Calculated properties

Q: What does DFT (PBEsol) give for Si incorporated on the Ge sublattice (site 1 of 2) in YGe2NbO8 (I-4) (1 in every 4 substituted)?
A: The lattice constant a is 4.833 Å, the lattice constant c is 10.64 Å, the mean distance from the doped site to its 4 nearest neighbours is 1.679 Å and the change in volume per atom is -1.656 %.

Q: What does DFT (r2SCAN) give for Sn incorporated on the Al sublattice in calcite-type aluminum orthoborate (R-3c) (1 in every 8 substituted)?
A: The lattice constant a is 4.524 Å, the lattice constant c is 14.13 Å, the mean distance from the doped site to its 6 nearest neighbours is 2.186 Å and the change in volume per atom is 5.518 %.

Q: What does DFT (PBE) give for Nb2TaHfC4 (P4/mmm) (remark: doubtful)?
A: The density of states within about 0.4 eV of the Fermi level is 0.328 states/eV per atom.

Task: estimate the rev-vdW-DF2 result for a sheet of PbSnBr4 (C2/m) (2 layers).
Answer: computed band gap 2.17 eV

Q: What does MACE-MPA-0 (machine-learned potential) give for Mg2SnGeO6 (R3)?
A: The volume is 10.9 Å³ per atom.

Task: estimate the HSE06@PBE result for the (100) face of CdBa2As2 (Cmc21) (film 4.6 angstroms in thickness).
Answer: computed smallest direct gap 1.552 eV

Q: What does DFT (PBEsol) give for the (110) face of Pb3S2Se (I4/mmm) (film 9.0 angstroms in thickness)?
A: The surface energy is 0.30 J/m².

Q: What does DFT (PBE) give for the (11-20) face of NiAs-type PtSb (P63/mmc) (film 6.3 angstroms in thickness)?
A: The work function is 4.73 eV.

Task: estimate the DFT (PBEsol) result for Hf incorporated on the Sc sublattice in InSc2YN4 (I4/mmm) (1 in every 8 substituted).
Answer: substitution energy 0.07 eV

Q: What does DFT (r2SCAN) give for α-cristobalite-like carbon dioxide?
A: The lattice constant a is 4.027 Å and the lattice constant c is 5.579 Å.

Task: estimate the DFT (r2SCAN) result for a (111) thin film of IrSi2 (≈10 Å thick, Si → Al substitution at the outermost Si sites) (remark: doubtful).
Answer: work function 4.13 eV

Q: What does DFT (PBE) give for the (001) face of ZnMg2O3 (Immm) (film 4.5 angstroms in thickness)?
A: The electron affinity is 3.49 eV.

Q: What does MACE-MPA-0 (machine-learned potential) give for the (010) face of ordered Ga0.75Al0.25As (Cm) (film 9.9 angstroms in thickness)?
A: The surface energy is 0.54 J/m².

Q: What does PET-OMAD-S (machine-learned potential) give for the (100) face of marcasite-type ruthenium ditelluride (Pnnm) (film 10.7 angstroms in thickness)?
A: The surface energy is 1.50 J/m².

Task: estimate the WC result for SrLi4N2 (I41/amd).
Answer: elastic constant C13 26.14 GPa, elastic constant C33 119.1 GPa, elastic constant C44 23.89 GPa, Poisson's ratio (Hill average) 0.267, longitudinal speed of sound in a polycrystal 6.418 km/s and transverse speed of sound in a polycrystal 3.618 km/s

Q: What does PET-MAD-S 1.6 (machine-learned potential) give for ordered Mg0.5Cd0.5O (P4/mmm)?
A: The bulk modulus is 149 GPa.

Task: estimate the DFT (PBEsol) result for ordered Ge0.75Si0.25 (P3m1).
Answer: computed gap between filled and empty levels 0.127 eV

Task: estimate the SevenNet-0 (machine-learned potential) result for the (11-20) face of nickel(II) selenide (R3m) (film 9.8 angstroms in thickness).
Answer: surface energy 0.27 J/m²

Q: What does SevenNet-l3i5 (machine-learned potential) give for tetragonal rutile stannic oxide?
A: The formation energy is -1.64 eV per atom.
Measurements on it find a formation enthalpy of -580.7 kJ/mol, or -2.006 eV/atom (tetragonal, 298 K).

Q: What does PBE0@PBE give for the (0001) surface of Ba3GaN3 (P63/m) (8.5 Å film)?
A: The electron affinity is 1.78 eV.

Task: estimate the DFT (PBEsol) result for NaMgF3 (Cmcm).
Answer: mean electronic relative permittivity 1.976 and long-wavelength refractive index (mean over directions) 1.406
Experiment gives NaMgF3 (neighborite, Pnma) a refractive index of 1.364 (at 589 nm, mean, nearly isotropic).

Q: What does PET-MAD-S 1.6+D3(BJ) (machine-learned potential) give for MoSeTe (C2/m)?
A: The bulk modulus is 36 GPa.

Task: estimate the PET-OMat-S (machine-learned potential) result for Ir9Ce2La (R3m).
Answer: formation energy -0.58 eV per atom

Q: What does DFT (PBEsol) give for Sn incorporated on the Al sublattice (site 2 of 2) in ordered In0.5Al0.5As (R3m) (1 in every 8 substituted) (remark: doubtful)?
A: The lattice constant c is 40.92 Å.

Q: What does PBE+D3(BJ) give for tantalum diselenide (P63/mmc)?
A: The density of states within about 0.2 eV of the Fermi level is 0.774 states/eV per atom.

Task: estimate the vdW-DF-C09 result for the (10-10) face of calcium nitride hydride (P-3m1) (film 15.0 angstroms in thickness).
Answer: surface energy 1.15 J/m²

Q: What does HSE06@PBE give for the (11-20) surface of alpha-LiAlO2 (R-3m) (8.5 Å film)?
A: The ionization energy is 7.22 eV.

Task: estimate the DFT (PBEsol) result for B incorporated on the Ge sublattice (next to 1 Ge and 3 Sn) in ordered Sn0.25Ge0.75 (R3m) (1 in every 21 substituted).
Answer: density of states within about 0.4 eV of the Fermi level 0.125 states/eV per atom

Task: estimate the DFT (PBEsol) result for SnSiGeO6 (P1).
Answer: transverse speed of sound in a polycrystal 2.087 km/s and elastic Debye temperature 283.6 K

Q: What does DFT (r2SCAN) give for the (001) face of orthorhombic dicobalt phosphide (film 13.1 angstroms in thickness) (remark: doubtful: it includes the strain energy of another functional's geometry)?
A: The surface energy is 2.16 J/m².

Q: What does DFT (r2SCAN) give for a neutral As vacancy (site 3 of 5) in In4AlAs5 (Cm) (30-atom cell, from the pure elements) (remark: doubtful)?
A: The formation energy is 2.77 eV.

Q: What does DFT (LDA) give for a two-dimensional (2D) nanosheet of ordered WS1.5Se0.5 (P2/m) (N = 4 layers) (remark: doubtful)?
A: The ionization energy is 5.08 eV.